First-principles data

| Formula | Space group | Functional | Remark | Result | experiment |
|---|---|---|---|---|---|
| Heusler FeRu2Si | - | DFT-PBE | doubtful | DOS within ~0.2 eV of EF 0.662 states/eV per atom; mean Fermi velocity ⟨vF⟩ 3.296 10⁵ m/s; highest spin magnetic moment among all atomic sites 2.933 μ_B | ordered moment 3.7 μB (Heusler, L21/B2, for Fe, 4.2 K) |
| SnAl2BaO6 | P4/mmm | DFT (LDA) | doubtful: it includes the strain energy of another functional's geometry | E_f -2.6 eV per atom | - |